First-principles data

Q: What does r²SCAN give for Ba2SrPt9 (space group R-3m)?
A: The ΔE$_{f}$ is -0.71 eV atom⁻¹.

Q: What does r²SCAN give for Pb$_{6}$B$_{10}$O$_{21}$ (space group No. 2)?
A: The ΔE$_{f}$ is -2.21 eV atom⁻¹.

Task: estimate the r²SCAN result for Ca$_{2}$ScMn$_{6}$Si$_{6}$ (space group No. 139).
Answer: ΔE$_{f}$ -0.49 eV atom⁻¹

Task: estimate the r²SCAN result for BiCuRuO$_{5}$ (space group No. 15).
Answer: ΔE$_{f}$ -0.98 eV atom⁻¹